Simulation summary

Within r2SCAN meta-GGA, Sc<sub>11</sub>Si<sub>10</sub> (I4/mmm, No. 139) is found to have an average Sc Bader charge of 1.49 e and an average Si Bader charge of -1.64 e.
Sc<sub>2</sub>CO (R-3m, No. 166) was studied in r2SCAN meta-GGA, where its average Sc Bader charge equals 1.81 e, its average C Bader charge equals -2.12 e and its average O Bader charge equals -1.49 e.
Ca<sub>2</sub>Ni<sub>4</sub>InAs<sub>3</sub> (P-4m2, No. 115) was studied in r2SCAN meta-GGA, where its average Ca Bader charge equals 1.40 e, its average Ni Bader charge equals -0.22 e, its average In Bader charge equals 0.28 e and its average As Bader charge equals -0.73 e.
Within r2SCAN+rVV10, C<sub>14</sub>H<sub>15</sub>NOS (Pc, No. 7) is found to have an average C Bader charge of 0.02 e, an average H Bader charge of 0.14 e, an average O Bader charge of -1.24 e, an average N Bader charge of -1.22 e and an average S Bader charge of 0.00 e.